DFT results

According to r²SCAN ΔSCF on r²SCAN+rVV10 geometries, a surface Hf atom (bonded to 4 O and 2 H, and to Si of the adsorbate; 0.8 Å below the adsorbate-free surface's top heavy atom) beside intact adsorbed Si2H6 on bare monoclinic HfO2(001) (coverage 0.95 per nm²) (remark: its lab check passed, but had no case like this; the surface is metastable, as it has a lower form; its calibration, in a metal, may not carry over; at best metastable, as a reacted form is lower; a bond of the surface opens; less sure for a transition metal in a compound) has a Hf 4f7/2 core ionization energy (relative to the vacuum level of the surface with no adsorbate, calibrated using one experimental peak) of 21.94 eV.